First-principles data

Compound; Symmetry; Case; Functional; Remark; Result
monoclinic HfO2; P2_1/c; nearest-neighbor La_Hf–C_O pair, O site surrounded by 3 Hf atoms averaging 2.08 Å away, m_tot(q = +2) = 1 μB, m_tot(q = +1) = 2 μB, q = +2 not in its ground-state configuration; DD-r2SCAN; "it has rearranged away from the named sites; one charge is never the lowest (negative U)"; "ΔQ in the one-dimensional configuration coordinate diagram (+2/+1) 3.11 amu^½ Å; max. atomic displacement, +2/+1 0.19 Å"
sapphire (Al2O3); -; point defect N_O, net magnetization 0 μB (q = +3), 1 μB (q = +2); hybrid DFT (HSE06); it has rearranged away from the named sites; "ΔQ in the one-dimensional configuration coordinate diagram (+3/+2) 3.48 amu^½ Å; max. atomic displacement, +3/+2 0.54 Å"